DFT results

B3LYP-D4/C-PCM with no outer waters gives [Pb(C3H2O4)2(H2O)]²⁻(aq) (distorted seesaw, singlet, ligand bound by 3 carboxyl O; ligand, in any protonation state: malonate) a shortest distance from Pb to a coordinated carboxyl O atom of 2.379 Å, a Pb–O(ligand carboxyl) bond length (max.) of 2.444 Å and a bond length R(Pb–OH₂) of 2.690 Å.